In(acac)3 adsorbed on bare β-Ga2O3(010), intact molecule, surface coverage 0.49 nm^-2 / r2SCAN+rVV10 (remark: partly dissociated, with a bond stretched by over 18%; the surface is metastable, as it has a lower form) / E_def(surface) 2.46 eV / adsorbate deformation energy 5.88 eV / interaction energy of the strained adsorbate and surface in the distortion/interaction analysis -14.00 eV / E_c^nl contribution to E_ads -1.37 eV